Simulation summary

HfIrCu in Cmcm, +1.6% biaxial strain in the (010) plane
functional: r2SCAN
longest distance from Ir to its first shell of neighbours: 3.126 Å
strain normal to the (010) plane: -1.788 %

InIr₂Y₂ in Immm, orthorhombic, -1.5% biaxial strain in the (100) plane
functional: r2SCAN
longest distance from Ir to its first shell of neighbours: 3.252 Å
strain normal to the (100) plane: 1.535 %

Ga₂IrSc in Cmcm, orthorhombic, at 4.5 GPa
functional: r2SCAN
longest distance from Ir to its first shell of neighbours: 2.927 Å
change in volume: -3.232 %

B19 IrW in Pmma, orthorhombic, +0.75% biaxial strain in the (100) plane
functional: r2SCAN
longest distance from Ir to its first shell of neighbours: 2.826 Å
strain normal to the (100) plane: -0.471 %

B19 IrMo in Pmma, orthorhombic
functional: r2SCAN
longest distance from Ir to its first shell of neighbours: 2.798 Å